Simulation summary

formula & space group & case & method & substitution energy [eV] \\
\hline
MgCr3VS8 & R3m & Pb substituting for Cr, 1 in 6 & GGA-PBEsol & 1.72 \\